First-principles data

According to BEEF-vdW, the (110) surface plane of BaCaZnIn [#216] (11.1 Å thick film) (remark: doubtful: it includes the strain energy of another functional's geometry) has a surface formation energy of 0.50 J m-2.
At the PET-OMat-S (machine-learned potential) level, the (110) surface of Mg3ZnAl [C2/m] (4.2 Å film) shows a surface formation energy of 0.61 J m-2.
At the r2SCAN+D3(BJ) level, the (001) surface of Sc2GaSn3 [I41/amd] (15.1 Å film) shows a surface formation energy of 1.12 J m-2.
According to PET-OMAD-S (machine-learned potential), the (010) surface plane of NbVC [#12] (9.0 Å thick film) has a surface formation energy of 3.11 J m-2.
According to r2SCAN+D3(BJ), the (110) surface plane of V2MoSi [#40] (9.6 Å thick film) (remark: doubtful: it includes the strain energy of another functional's geometry) has a surface formation energy of 3.41 J m-2.
At the optPBE-vdW level, the (10-10) surface plane of RbNiBr3 [#194] (6.3 Å thick film) (remark: not the ground state; doubtful: it includes the strain energy of another functional's geometry) shows a surface formation energy of 0.21 J m-2.
According to WC, the (010) surface plane of Mg3SeTe2 [#9] (20.0 Å thick film) (remark: doubtful: it includes the strain energy of another functional's geometry) has a surface formation energy of 0.47 J m-2.
According to MACE-MPA-0+D3(BJ) (machine-learned potential), the (110) surface plane of ordered Sr0.8Ca0.2O [#87] (11.3 Å thick film) has a surface formation energy of 1.21 J m-2.
According to LDA, the (11-20) surface plane of Li2S [#194] (9.7 Å thick film) (remark: doubtful: it includes the strain energy of another functional's geometry) has a surface formation energy of 0.57 J m-2.
At the vdW-DF-cx level, the (110) surface plane of Sr3Cu2Sn4 [#12] (8.5 Å thick film) (remark: doubtful: it includes the strain energy of another functional's geometry) shows a surface formation energy of 0.94 J m-2.
According to PBEsol, the (11-20) surface plane of Cd3Zn2S2Se3 [#160] (8.2 Å thick film) has a surface formation energy of 0.32 J m-2.
According to SevenNet-l3i5 (machine-learned potential), the (100) surface plane of Cu8Sn [#139] (7.8 Å thick film) has a surface formation energy of 1.50 J m-2.